Simulation summary

1. tetragonal CuNiCo2 (space group I4/mmm): TPSS (remark: doubtful: it includes the strain energy of another functional's geometry) E_f 0.10 eV atom⁻¹
2. orthorhombic MoWTa2Si8 (space group Cmm2): DFT-r2SCAN E_f -0.37 eV atom⁻¹